Simulation summary

With PBE+U, we obtain for Ni2Sb3O7 (Cmc21) a ΔE_f of -1.43 eV/atom.